{"formula": "a-In–Ga–Zn–O with cation ratio In:Ga:Zn = 3:1:2", "case": "O atom (bonded to 2 In and 2 Zn at 1.92 to 2.18 Å), sample 5, generated by quenching, no defect introduced", "xc": "r2SCAN meta-GGA", "remark": "such values missed their lab check; a learned potential made the glass", "NQCC C_Q for ¹⁷O [MHz]": -0.66, "quadrupolar asymmetry parameter η_Q": 0.83}